| formula | space group | functional | remark | E_mix (ref. NaO₃Br and NaO₃I, both P213) [meV per atom] |
|---|---|---|---|---|
| ordered NaO₃I₀.₅Br₀.₅ | P2₁, #4 | PBE | doubtful: it includes the strain energy of another functional's geometry | 4.176 |